Calculated properties

Task: estimate the r2SCAN molecular dynamics result for the recoil ejection of H from the surface of initially bare Mo(110), then modified (added H: 3.6 per nm²) (kick along the outward normal to the H atom, which has 3 H-Mo bonds to the surface and is outermost, 0.84 nm² cell at 0 K) (remark: not checked against measurements).
Answer: estimated residual outward kinetic energy of H after escape, for a recoil energy of 3.306 eV 0.08 eV and estimated residual outward kinetic energy of H after escape, for a recoil energy of 4.779 eV 1.57 eV